Calculated properties

H:Si0.5Ge0.5(100)-2×1 (one H per dimer atom) vs a-SiO2 (4.1 OH nm⁻²), initial uptake of (cyclopentadienyl)tris(dimethylamido)hafnium with no inhibitor, gas-phase precursor at a pressure of 10 Pa by transition-state theory on ωB97M-V//r2SCAN+rVV10 (no better than guessing on published processes) (remark: r2SCAN+rVV10 missed its lab check on sticking probabilities; first steps on ideal surfaces, not a film's selectivity; one patch of a glass that a learned potential made; the slab has a lower form; this approach missed its lab check on selectivity) → log10 of the uptake rate on H-terminated SiGe over that on SiO2 at 150 °C -3.7, log10 of the uptake rate on H-terminated SiGe over that on SiO2 at 250 °C -4.2, log10 of the uptake rate on H-terminated SiGe over that on SiO2 at 350 °C -4.5